DFT results

At the DFT-r2SCAN level, the W_Hf-H_i complex in ordered Hf0.5Zr0.5O2 (space group No. 7) (net magnetization 1 μB (q = -2), 0 μB (q = -3), metastable geometry for q = -3) (remark: such barriers missed their lab check, and real ones can be far lower) shows a classical barrier to electron trapping by the defect in charge state -2, from configuration-coordinate curves of 0.15 eV and a non-radiative electron-capture barrier by Marcus theory, starting from charge state -2 of 0.15 eV.
At the DFT-PBEsol level, the Sb monomer at an A step (square microfacet) on Ir(111) (remark: the same calculation in r2SCAN+rVV10 missed its lab check on barriers) shows an activation energy for adatom hopping on the upper terrace of 0.321 eV, a hop barrier for an adatom attached at the step's foot, moving along the step of 0.728 eV, a step-descent barrier by hopping, from the upper step edge of 0.241 eV and an E_ES (hopping), descent saddle relative to terrace saddle of -0.136 eV.
At the optB88-vdW//rev-vdW-DF2 level, the conversion of adsorbed CH3OH to adsorbed CH2OH plus adsorbed hydrogen on Ru(10-15) covered beforehand by 1.2 DMBD per nm² (1.69 nm² cell, dmbd: 2,3-dimethylbutadiene) (remark: not checked against measurements) shows a reaction energy at infinite separation of the adsorbed species of -0.47 eV.
According to PBEsol on r²SCAN+rVV10 geometries, perovskite BaZrO3 with 1 La_Ba and 1 Na_Ba substitutions in 8 formula units (zero-stress geometry in P-4m2, lowest-energy atomic arrangement found, axes chosen so that a_pc ≤ b_pc ≤ c_pc) (remark: this method missed its lab check) has an electronic dielectric constant along a of 4.93, a high-frequency relative permittivity ε_∞ in the b direction of 4.93 and a clamped-ion dielectric constant in the c direction of 4.91.